crystal & space group & theory & result \\
\hline
Nb$_2$N & Pnnm & r2SCAN & unscreened plasma energy of free electrons 5.23 eV; least unscreened plasma energy over polarisations 4.75 eV; lowest plasmon 20.60 eV; sunlight absorbed by an opaque piece 43 %; daylight through a 10 nm film 22 %; width of hyperbolic range 0.00 eV \\
HfTi3CN3 & Pm-3m & r2SCAN & unscreened plasma energy of free electrons 6.45 eV; lowest plasmon 15.32 eV; plasmonic quality −ε1/ε2 at 633 nm 0.84; sunlight absorbed by an opaque piece 36 %; daylight through a 10 nm film 63 %; mean interband ε2 from 800 to 2500 nm 13 \\
Zr$_3$Y & Cmcm & r2SCAN & unscreened plasma energy of free electrons 3.11 eV; least unscreened plasma energy over polarisations 2.67 eV; lowest plasmon 7.35 eV; plasmonic quality −ε1/ε2 at 633 nm 0.08; sunlight absorbed by an opaque piece 39 %; daylight through a 10 nm film 17 % \\
In$_2$Au$_2$SrBa & P$\bar{3}$m1 & r2SCAN & unscreened plasma energy of free electrons 4.43 eV; least unscreened plasma energy over polarisations 3.14 eV; lowest plasmon 3.04 eV; width of clear window above plasmon 0.00 eV; plasmonic quality −ε1/ε2 at 633 nm 0.73; sunlight absorbed by an opaque piece 39 % \\
In$_5$Ni$_2$Zr & I4/mmm & r2SCAN & unscreened plasma energy of free electrons 4.08 eV; least unscreened plasma energy over polarisations 3.14 eV; lowest plasmon 12.96 eV; sunlight absorbed by an opaque piece 43 %; daylight through a 10 nm film 19 %; width of hyperbolic range 0.00 eV \\
Ir$_2$FeMn & P4/mmm & r2SCAN & unscreened plasma energy of free electrons 4.49 eV; least unscreened plasma energy over polarisations 3.91 eV; sunlight absorbed by an opaque piece 36 %; daylight through a 10 nm film 7 %; width of hyperbolic range 0.00 eV; mean interband ε2 from 800 to 2500 nm 38 \\
Al$_2$MgSc$_3$ & P4/mmm & r2SCAN & unscreened plasma energy of free electrons 3.12 eV; least unscreened plasma energy over polarisations 2.84 eV; lowest plasmon 13.67 eV; plasmonic quality −ε1/ε2 at 633 nm 0.14; sunlight absorbed by an opaque piece 42 %; daylight through a 10 nm film 20 % \\
In$_2$Ca$_2$Sr$_2$N & I4$_1$/amd & r2SCAN & unscreened plasma energy of free electrons 2.31 eV; least unscreened plasma energy over polarisations 1.61 eV; lowest plasmon 7.03 eV; sunlight absorbed by an opaque piece 55 %; daylight through a 10 nm film 31 %; width of hyperbolic range 0.06 eV \\
Sn$_2$Ni$_3$Ti$_2$ & R3m & r2SCAN & unscreened plasma energy of free electrons 2.09 eV; lowest plasmon 15.55 eV; sunlight absorbed by an opaque piece 51 %; daylight through a 10 nm film 25 %; width of hyperbolic range 0.00 eV; mean interband ε2 from 800 to 2500 nm 26 \\
Pd$_4$RuTi$_5$ & P4/mmm & r2SCAN & unscreened plasma energy of free electrons 3.77 eV; least unscreened plasma energy over polarisations 1.98 eV; lowest plasmon 11.12 eV; sunlight absorbed by an opaque piece 41 %; daylight through a 10 nm film 28 %; width of hyperbolic range 0.00 eV \\
skutterudite EuRu$_{4}$P$_{12}$ & - & r2SCAN & unscreened plasma energy of free electrons 1.40 eV; lowest plasmon 20.03 eV; sunlight absorbed by an opaque piece 60 %; daylight through a 10 nm film 36 %; mean interband ε2 from 800 to 2500 nm 13 \\
CaRhIn & Pnma & r2SCAN & unscreened plasma energy of free electrons 4.35 eV; least unscreened plasma energy over polarisations 4.03 eV; lowest plasmon 10.83 eV; plasmonic quality −ε1/ε2 at 633 nm 0.51; sunlight absorbed by an opaque piece 37 %; daylight through a 10 nm film 29 % \\